Simulation summary

r²SCAN gives an interstitial Ag atom in Nb4N3 in I4/mmm a net Bader charge of silver of -0.86 e, a magnetic moment on the Ag atom of 0 μB, a relaxation volume ΔV_rel of 16.6 Å³, a nearest Ag–Nb separation of 2.44 angstrom and a nearest Ag–N separation of 3.08 angstrom. PBEsol ΔSCF on r²SCAN+rVV10 geometries gives an F atom (in C4F5; bonded to C; F-C 1.35 Å) of reacted hexafluorobutadiene (split into C4F5 (on Si) and F (on Si)) on F-terminated Si(100)-(2×1) (one F per dimer atom) (adsorbate coverage of 0.85 per nm²) (remark: not checked against measurements; other products may be lower) a F 1s BE shift from gas-phase C4F6 F bonded to C with a 1.35 Å F–C bond of -0.91 eV.